At the RPBE + defect scattering theory level, a Li antisite on the Al site in cubic Al3 Li1 (Pm$\bar{3}$m) (remark: not checked against measurements) shows a specific residual resistivity (dilute limit) of 2.94 μΩ cm per at.%. At the r2SCAN+rVV10 level, the reaction HF(g) → HF(surface, split or whole) on HF-dosed m-ZrO$_{2}$($\bar{1}$11), initially clean, at an uptake of 1.5 HF nm⁻² (1.33 nm² surface cell) (remark: not checked against measurements) shows an integral reaction energy at this coverage, averaged from zero coverage of -2.14 eV and a mean reaction energy between 0.8 nm⁻² and this coverage of -2.10 eV.